Calculated properties

Q: What does DFT (r2SCAN) give for a F-on-As substitution in ZB gallium monoarsenide (neutral charge state, relaxed off-site F, interstitial-vacancy-like configuration)?
A: The fluorine–gallium separation (2 closest Ga atoms neighbouring F or its initial position) is 2.02 Å, the F–Ga stretching force constant for the 2 nearest Ga atoms among the neighbors of F and of its initial site is 2.4 eV/Å², the F–Ga distance (3rd to 4th nearest Ga among the neighbors of F and of its initial site) is 3.02 Å and the F–Ga bond-stretching force constant (3rd to 4th closest Ga atoms among the neighbours of F and of its original site) is 0.0 eV/Å².

Task: estimate the DFT (PBEsol) result for a F-on-Sb substitution in zinc-blende gallium(III) antimonide (neutral charge state, relaxed off-site F, interstitial-vacancy-like configuration) (remark: from a small supercell, whose images affect the defect strongly).
Answer: fluorine–gallium separation (2 closest Ga atoms neighbouring F or its initial position) 2.06 Å, fluorine–gallium separation (3rd closest Ga atom neighbouring F or its initial position) 3.16 Å and d(F–Ga) for the 4th closest Ga atom among the neighbours of F and of its initial site 3.18 Å

Task: estimate the hybrid DFT (HSE06) result for F on N's site in wurtzite GaN in P63mc (neutral, F relaxed off the site, like an interstitial beside a vacancy).
Answer: minimum fluorine–gallium separation within the combined coordination environment of F and its starting site 1.92 Å, interatomic distance from F to its 2nd nearest Ga among the neighbours of F and of its original site 2.00 Å, fluorine–gallium separation (3rd closest Ga atom neighbouring F or its initial position) 2.19 Å, minimum fluorine–nitrogen separation within the combined coordination environment of F and its starting site 2.53 Å, interatomic distance from F to its 2nd nearest N among the neighbours of F and of its original site 2.57 Å and d(F–Ga) for the 4th closest Ga atom among the neighbours of F and of its initial site 2.83 Å